## cubic diamond (carbon), Cl_{C} center, charge state +1, free-carrier scattering neglected
HSE06 (partly with r²SCAN force constants) + T-matrix and Boltzmann transport results
remark: the same calculation in r2SCAN missed its lab check on dopants that give free carriers; from a small supercell, whose images affect the defect strongly
lattice thermal conductivity κL (300 K, 1e17 defects/cm³): 2580 W/m·K
300 K lattice thermal conductivity at a defect density of 1E18 cm-3: 2340 W/m·K
phononic thermal conductivity at 300 K with 1 × 10¹⁹ defects per cubic centimetre: 1440 W/m·K
κph (T = 300 K, N_def = 1 × 10²⁰ cm⁻³): 528 W/m·K

## MgO (space group Fm-3m), Na on Mg's site, charge -1, no free-carrier scattering, 1e20 defects/cm³
HSE06 (partly with r²SCAN force constants) + T-matrix and Boltzmann transport results
remark: the same calculation in r2SCAN missed its lab check on dopants that give free carriers; the defect's scattering is probably a little low
lattice thermal conductivity at 300 K with a boundary scattering length of 20 nm: 18.5 W/m·K
lattice thermal conductivity at 300 K with a boundary scattering length of 100 nm: 30.6 W/m·K
lattice thermal conductivity at 300 K with a boundary scattering length of 1000 nm: 42.0 W/m·K

## wurtzite gallium mononitride (space group P6_3mc), As_{N} center, charge state +1, 1 unpaired electron, free-carrier scattering neglected, directionally averaged
PBEsol (partly with r²SCAN force constants) + T-matrix and Boltzmann transport results
remark: the same calculation in r2SCAN missed its lab check on dopants that give free carriers; the defect's scattering is probably a little low; leaves out scattering by the defect's spin or reorientation; rough, as it's largely extrapolated to long waves; rough, as its electronic state depends on the k-points; sensitive to a small gap between the defect's levels
kL (300 K, defect conc. 1e21 cm⁻³): 28.7 W/m·K

## 3C-carborundum (space group F-43m), Br_{C} center, N_defect = 1e20 cm^-3, charge state +3, free-carrier scattering omitted
PBEsol (partly with r²SCAN force constants) + T-matrix and Boltzmann transport results
remark: the same calculation in r2SCAN missed its lab check on dopants that give free carriers; the defect's scattering is probably a little low; may not be converged in the phonon mesh; from a small supercell, whose images affect the defect strongly
lattice thermal conductivity at 300 K with a boundary scattering length of 20 nm: 28.0 W/m·K
lattice thermal conductivity at 300 K with a boundary scattering length of 100 nm: 57.0 W/m·K
lattice thermal conductivity at 300 K with a boundary scattering length of 1000 nm: 89.1 W/m·K